First-principles data

With DFT-HSE06, we obtain for a neutral Cd-site vacancy (V_{Cd}) in MgCd₃Zn₂O₆ (R3) (24-atom cell, from the pure elements) (remark: doubtful: it includes the strain energy of another functional's geometry) a formation energy of 5.88 eV.
Calculations on the (100) surface of MgLa2N2 (I4/mmm) (9.3 Å film) with HISS+SOC yield a computed band gap of 0.00 eV.
With r2SCAN+D3(BJ), we obtain for a (001)-oriented FrVTe₂ surface (C2/c) (8.5 Å film) (remark: doubtful: it includes the strain energy of another functional's geometry) a surface energy σ of 0.45 J/m^2.
Calculations on FeCoPt4Ni2 (I4/mmm) with DFT-PBEsol (remark: without LO-TO splitting) yield a highest-frequency Γ mode without LO–TO splitting of 265 cm⁻¹.
With DFT-PBEsol, we obtain for a substitutional As impurity at the Sn site (As_{Sn}) (next to 2 Ge and 2 Si) in SnGe₄Si (P1) (1 in 4) a D(E) averaged from about 0.4 eV below to about 0.4 eV above EF of 0.168 states/eV per atom.
Calculations on Hf₂Nb₂CN₂ (Imm2) with DFT-r2SCAN yield an a-axis length of 4.445 Å, a b of 4.523 Å, a c of 8.952 Å, a volumetric mass density of 10.76 g/cm³, an average nearest-neighbor distance ⟨dNN⟩ of 2.188 Å and a minimum interatomic distance of 2.124 Å.
With DFT-r2SCAN, we obtain for a neutral Al vacancy in Y3FeAl3Sn2 (P-62m) (27-atom cell) an average outward movement of the atoms coordinating the defect site of 0.009 Å and a maximum change in position of a host atom of 0.188 Å.
Calculations on a (010)-oriented V₃Cr surface (Immm) (4.1 Å film) with DFT-r2SCAN yield a D(E) averaged from about 0.2 eV below to about 0.2 eV above EF of 1.502 states/eV per atom.